tetragonal CuO in No. 131, neutral vacancy on the copper sublattice (V$_{\mathrm{Cu}}$), Cu-rich environment, 32 atoms per supercell by DFT (PBEsol) (remark: doubtful) => energy of formation 1.41 eV
rhombohedral AlAs$_6$Ga$_5$ in No. 146, neutral vacancy on the arsenic sublattice (V$_{\mathrm{As}}$) (site 4 of 4), 48-atom host supercell, chemical potentials taken from the elemental phases by DFT (r2SCAN) (remark: doubtful: it includes the strain energy of another functional's geometry) => energy of formation 4.02 eV
monoclinic Ge$_3$O$_8$Si in No. 5, neutral vacancy on the germanium sublattice (V$_{\mathrm{Ge}}$) (site 2 of 2), 24-atom host supercell, chemical potentials taken from the elemental phases by PBEsol+D3(BJ) => energy of formation 8.15 eV
ZrSnS2Se2, neutral S-on-Se antisite in a sheet, 36-atom cell, from the pure elements by DFT (PBE) => energy of formation -0.16 eV
tetragonal RhZr$_2$ in No. 140, neutral vacancy on the rhodium sublattice (V$_{\mathrm{Rh}}$), Rh-rich environment, 24 atoms per supercell by r2SCAN+D3(BJ)+SOC (remark: doubtful: it includes the strain energy of another functional's geometry) => energy of formation 3.24 eV
MoPt2-type Ni$_2$V, neutral vanadium on the nickel site, Ni-rich environment, 27 atoms per supercell by DFT (PBEsol) => energy of formation 1.84 eV
trigonal MgS in No. 156, neutral vacancy on the magnesium sublattice (V$_{\mathrm{Mg}}$) (site 3 of 8), Mg-rich environment, 64 atoms per supercell by DFT (PBE) => energy of formation 5.80 eV
orthorhombic AsGa$_3$PSb in No. 44, neutral phosphorus on the antimony site (P$_{\mathrm{Sb}}$), 30-atom host supercell, chemical potentials taken from the elemental phases by DFT (PBEsol) => energy of formation -0.69 eV
trigonal AlInN$_3$Sc in No. 156, neutral vacancy on the nitrogen sublattice (V$_{\mathrm{N}}$) (next to 3 Al and 3 In), 24-atom host supercell, chemical potentials taken from the elemental phases by PET-OMat-S (machine-learned potential) => energy of formation 2.20 eV
trigonal Al$_3$As$_5$Ga$_3$Sb in No. 156, neutral gallium on the aluminum site (Ga$_{\mathrm{Al}}$) (site 1 of 3), 36-atom host supercell, chemical potentials taken from the elemental phases by PBE+D3 (remark: doubtful: it includes the strain energy of another functional's geometry) => energy of formation 0.27 eV
C1b MnPtSb, neutral antimony on the manganese site (Sb$_{\mathrm{Mn}}$), 24-atom host supercell, chemical potentials taken from the elemental phases by PET-OMat-S (machine-learned potential) => energy of formation 0.67 eV
rhombohedral Cd$_3$SSe$_3$Zn in No. 160, neutral vacancy on the cadmium sublattice (V$_{\mathrm{Cd}}$), 32-atom host supercell, chemical potentials taken from the elemental phases by vdW-DF-cx (remark: doubtful: it includes the strain energy of another functional's geometry) => energy of formation 3.54 eV
monoclinic Ge$_6$Sc$_5$Ta$_5$ in No. 6, neutral vacancy on the scandium sublattice (V$_{\mathrm{Sc}}$) (site 4 of 4), 32-atom host supercell, chemical potentials taken from the elemental phases by PET-OMAD-S (machine-learned potential) => energy of formation 2.81 eV
InAlAsSb in R3m, neutral In vacancy, 28-atom cell, from the pure elements by SevenNet-l3i5+D3(BJ) (machine-learned potential) => energy of formation 1.64 eV
trigonal Cl$_6$CoCs$_2$Ni in No. 164, neutral cesium interstitial (Cs$_{\mathrm{i}}$), 30-atom host supercell, chemical potentials taken from the elemental phases by DFT (PBEsol) (remark: doubtful: it includes the strain energy of another functional's geometry) => energy of formation -1.24 eV
monoclinic CsH$_4$LiO$_5$S in No. 8, neutral vacancy on the oxygen sublattice (V$_{\mathrm{O}}$) (site 1 of 4), 24-atom host supercell, chemical potentials taken from the elemental phases by PBE+D3(BJ) (remark: doubtful: it includes the strain energy of another functional's geometry) => energy of formation 3.65 eV
rhombohedral C$_4$NbZr$_3$ in No. 166, neutral vacancy on the carbon sublattice (V$_{\mathrm{C}}$) (next to 3 Nb and 3 Zr), 32-atom host supercell, chemical potentials taken from the elemental phases by MACE-MPA-0 (machine-learned potential) => energy of formation 0.82 eV
TaNbCo6 in P-6m2, neutral Co vacancy (site 2 of 2), 24-atom cell, from the pure elements by r2SCAN+rVV10 => energy of formation 1.98 eV
rhombohedral In in No. 166, neutral vacancy (V$_{\mathrm{In}}$), 27-atom host supercell, chemical potentials taken from the elemental phases by DFT (PBEsol) => energy of formation 0.42 eV [measured: In (I4/mmm): vacancy formation energy 0.59 eV (positron Doppler broadening)]
monoclinic HfN$_3$NbTa in No. 11, neutral vacancy on the tantalum sublattice (V$_{\mathrm{Ta}}$), 24-atom host supercell, chemical potentials taken from the elemental phases by PET-OMAD-S (machine-learned potential) => energy of formation 0.33 eV
trigonal GaIn$_3$SSe$_3$ in No. 156, neutral vacancy on the selenium sublattice (V$_{\mathrm{Se}}$) (site 2 of 3), 32-atom host supercell, chemical potentials taken from the elemental phases by PET-OMAD-S+D3(BJ) (machine-learned potential) => energy of formation 2.06 eV
TaMo2Cu2Al6 in Cm, neutral Cu-on-Al antisite (next to 5 Al, 3 Cu, 2 Mo and 2 Ta), 33-atom cell, from the pure elements by PET-MAD-S 1.6 (machine-learned potential) => energy of formation 1.08 eV
orthorhombic AuLiO in No. 67, neutral vacancy on the gold sublattice (V$_{\mathrm{Au}}$), 24-atom host supercell, chemical potentials taken from the elemental phases by MACE-MPA-0 (machine-learned potential) => energy of formation 0.48 eV
hexagonal diamond Si in No. 194, neutral lithium in an interstitial position (Li$_{\mathrm{i}}$), 36-atom host supercell, chemical potentials taken from the elemental phases by DFT (PBE) (remark: doubtful: it includes the strain energy of another functional's geometry) => energy of formation 0.31 eV